Ir–(cyclic CCHCHCHCH) fragment on the Ir(211) surface was studied in rev-vdW-DF2 (remark: this method missed its lab check), where its formation energy relative to Ir(s), CH4(g) and H2(g) equals 4.28 eV.
the H interstitial at Si3N4/polar Al0.25Ga0.75N interfaces (5.0 Å into the amorphous Si3N4 from interface 1, the metal face, (0001), of Al0.25Ga0.75N against Si3N4, bonded to 1 N at charge +1, bonded to 1 Si at charge -1, Fermi level at the VBM of Al0.25Ga0.75N, against H2 molecules) was studied in HSE06 hybrid DFT (remark: one site in one model; not checked against measurements), where its E^f (q = 0) equals 2.04 eV and its E^f (q = -1) equals 3.60 eV.
Within r2SCAN meta-GGA, a substitutional fluorine impurity (F_O) in an amorphous oxide of Ga and Zn in the atomic ratio 2:1 (for E_F at the conduction band minimum and ½F2 and ½O2 reservoirs, at the oxygen site formerly bound to gallium at 1.84, 1.86 and 1.87 Å) (remark: a learned potential made the glass; not checked against measurements; one site in one model) is found to have a defect formation energy E^f[X^q] for q = +1 of 0.31 eV.
Rh(CH2CHCHCH2)Cp adsorbed on Rh(111) was studied in r²SCAN+rVV10//rev-vdW-DF2 (remark: the same calculation in rev-vdW-DF2 missed its lab check; some starts fell apart, so it may be short-lived; the slab's lower magnetic state isn't used), where its formation energy (against Rh(CH2CHCHCH2)Cp(g)) equals -3.29 eV and its formation energy relative to Rh(s), CH4(g) and H2(g) equals 8.83 eV.
Within r2SCAN meta-GGA, chlorine incorporated in place of oxygen in a low-density amorphous InGaZnO4 network (mass density 4.75 g/cm³) (where the host O had bonds of 1.81 Å to Ga and 2.05 and 2.21 Å to In, Fermi level at the bottom of the conduction band, with respect to 1/2 Cl2 and 1/2 O2) (remark: a learned potential made the glass; not checked against measurements; one site in one model; may include the glass's own relaxation) is found to have a defect formation energy E^f[X^q] for q = +1 of 1.29 eV.
Within HISS, interstitially incorporated H close to where the SiO2 film meets the Si(001) substrate in model 2 (1.9 Å into the Si from interface 2, bonded to 2 Si at charge +1, bonded to 1 Si at charge -1, Fermi level at the VBM of Si, against H2 molecules) (remark: one site in one model; not checked against measurements) is found to have an E^f (q = +1) of 0.10 eV, an E^f (q = 0) of 0.86 eV and an E^f (q = -1) of 2.05 eV.
MoO(CH2CHCH2) adsorbed on Mo(110) already carrying 10.7 O adatoms per square nanometre (1.12 nm² of surface per periodic cell) was studied in rev-vdW-DF2 (remark: this method missed its lab check on clean surfaces; the layer rearranges into a higher form than its reference, and a lower one may exist; the layer has a lower arrangement that the search missed), where its formation energy referenced to solid Mo and gas-phase CH4, H2O and H2 equals 2.18 eV and its shift in adsorption energy vs. the clean surface (positive if weaker) equals 1.73 eV.
Co(0001) with adsorbed CHCCHCHC was studied in RPBE//rev-vdW-DF2 (remark: the same calculation in rev-vdW-DF2 missed its lab check), where its formation energy relative to CH4(g) and H2(g) equals 7.09 eV.
SiClCH3 on Si-terminated NbSi2(10-12) was studied in r²SCAN+rVV10//rev-vdW-DF2 (remark: the same calculation in rev-vdW-DF2 missed its lab check), where its formation energy with CH4(g), SiH4(g), HCl(g) and H2(g) as reference species equals -1.28 eV.
Al(dmap) adsorbed on Al-terminated θ-CuAl2(001) precovered with 2.7 dmap per nm² (1.83 nm² cell, dmap: 1-dimethylamino-2-propoxide) was studied in optB88-vdW//rev-vdW-DF2 (remark: the same calculation in rev-vdW-DF2 missed its lab check on clean surfaces; the surface itself rearranges; the search may have missed a lower arrangement of the layer), where its formation energy (reference states: Al(s), CH4(g), H2O(g), NH3(g), H2(g)) equals 3.95 eV.
Ru(CH3C(CH)CHC(CH2)CH3)(EtCp) adsorbed on Ru(10-15) was studied in rev-vdW-DF2 (remark: this method missed its lab check), where its formation energy relative to Ru(s), CH4(g) and H2(g) equals 9.14 eV.
Within HSE06 hybrid DFT, an O vacancy near the interface of Hf0.5Zr0.5O2/SiO2 on Si(001) (0.1 Å into the amorphous Hf0.5Zr0.5O2 from interface 3, the second interface of SiO2 with Hf0.5Zr0.5O2, at a site bonded to 1 Si + 1 Zr, Fermi level at the VBM of Si, against O2 molecules) (remark: one site in one model; a lower structure may be missing; not checked against measurements) is found to have an E^f (q = +2) of 6.13 eV.
Within optB88-vdW//rev-vdW-DF2, star-C4 adsorbed on Al/Sc-terminated Al3Sc(111) (star-C4: three bare carbon atoms around a fourth) (remark: the same calculation in rev-vdW-DF2 missed its lab check) is found to have a formation energy relative to CH4(g) and H2(g) of 6.64 eV.
Ti(cyclo[CCHCHCHCH])Cl3 adsorbed on Al-terminated Al3Ti(110) was studied in optB88-vdW//rev-vdW-DF2 (remark: the same calculation in rev-vdW-DF2 missed its lab check), where its formation energy referenced to solid Ti and gas-phase CH4, HCl and H2 equals -0.42 eV.
Within HSE06 (relaxed in HSE06), a single H substituting for one O in amorphous Ga–Zn oxide of composition Ga:Zn = 5:1 (site mean, E_F set to the CBM, μ values = ½E(O2) and ½E(H2)) (remark: a learned potential made the glass; not checked against measurements) is found to have a defect formation energy E^f[X^q] for q = +1 of 4.15 eV and a defect formation energy E^f[X^q] for q = -1 of 4.28 eV.
Within HSE06 (relaxed in HSE06), oxygen interstitial defect in a-Ga-Zn-O, Ga/Zn = 1/5 (at a site where it rests at charge 0 as a peroxide ion, with O bonded to Ga at 1.93 Å, Zn at 2.03 Å, Zn at 2.18 Å, and O bonded to Zn at 2.07 Å, Ga at 2.25 Å, Fermi level at the conduction band minimum, against ½O2) (remark: a learned potential made the glass; not checked against measurements, and a related check on crystals missed; one site in one model) is found to have a defect formation energy E^f[X^q] for q = 0 of 1.12 eV, a defect formation energy E^f[X^q] for q = -1 of -0.09 eV and a defect formation energy E^f[X^q] for q = -2 of -1.35 eV.
Within optB88-vdW//rev-vdW-DF2, BOCH(CH2N(CH3)2)(CH3) adsorbed on the Cu(111) surface (remark: the same calculation in rev-vdW-DF2 missed its lab check) is found to have a formation energy w.r.t. BH3(g), H2O(g), CH4(g), NH3(g) and H2(g) of 2.39 eV.
Within optB88-vdW//rev-vdW-DF2, CH2CHC/TiN(100) with mixed N/Ti termination (remark: the same calculation in rev-vdW-DF2 missed its lab check) is found to have a formation energy relative to CH4(g) and H2(g) of 4.36 eV.
NH2N adsorbed on N-terminated ε-TaN(10-11) was studied in RPBE//rev-vdW-DF2 (remark: the same calculation in rev-vdW-DF2 missed its lab check), where its formation energy relative to NH3(g) and H2(g) equals 0.29 eV.
Si-terminated hexagonal MoSi2(10-11) with adsorbed SiClF2 was studied in r²SCAN+rVV10//rev-vdW-DF2 (remark: the same calculation in rev-vdW-DF2 missed its lab check; some starts fell apart, so it may be short-lived), where its formation energy with HF(g), SiH4(g), HCl(g) and H2(g) as reference species equals -4.24 eV.
Within rev-vdW-DF2, Ru(CH3NC(CH3)NCH2)(Me-amd) adsorbed on Ru/Si-terminated CsCl-type RuSi(110) (Me-amd: N,N'-dimethylacetamidinate) (remark: this method missed its lab check) is found to have a formation energy referenced to solid Ru and gas-phase CH4, NH3 and H2 of 7.99 eV.
Within RPBE//rev-vdW-DF2, CH3C(CH3)NCHCH on Si-terminated NiSi2(111) (remark: the same calculation in rev-vdW-DF2 missed its lab check) is found to have a ΔE_f (vs. CH4(g), NH3(g), H2(g)) of 6.98 eV.
an interstitial N2 molecule in a-InZnO with In:Zn = 1:3 (E_F = E_CBM, with respect to N2(g), site bordering a void, geometry at charge 0: N2 molecule, one N with d(N–Zn) = 2.27 Å, the other without metal bonds) was studied in HISS (remark: a learned potential made the glass; not checked against measurements; without dispersion; one site in one model), where its defect formation energy E^f[X^q] for q = 0 equals 1.50 eV.
Within DD-PBE0, nitrogen incorporated in place of oxygen in an amorphous oxide of In, Ga and Zn in the atomic ratio 1:1:2 (O site with Ga–O = 1.83 Å and Zn–O = 1.95, 1.97, 2.05 Å before defect formation, E_F = E_CBM, chemical potentials from ½N2 and ½O2) (remark: a learned potential made the glass; not checked against measurements, and a related check on crystals missed; one site in one model) is found to have a defect formation energy E^f[X^q] for q = +1 of 7.04 eV and a defect formation energy E^f[X^q] for q = -1 of 3.33 eV.